compound	case	method	remark	isotropic HFCC of ⁶⁷Zn [MHz]	principal ⁶⁷Zn hyperfine coupling constant of smallest magnitude [MHz]	principal ⁶⁷Zn hyperfine coupling constant of intermediate magnitude [MHz]	largest-magnitude ⁶⁷Zn A-tensor principal component [MHz]
amorphous InGaZnO4 of low density (5.24 g/cm³)	Zn atom (neighbours O at 1.90, 1.93 and 2.13 Å; nearest metal Ga at 2.75 Å; 1.7 Å from the defect) at an O vacancy (charge +1; the missing O was bonded to 1 In and 2 Zn; nearest metals Zn at 1.7 Å, In at 2.2 Å, Zn at 2.3 Å, Zn at 3.7 Å and In at 4.0 Å)	LAK on r2SCAN geometries	not checked against measurements; a learned potential made the glass; the isotropic part lacks core polarization; this form is never the stable one in HSE06	147	137	140	163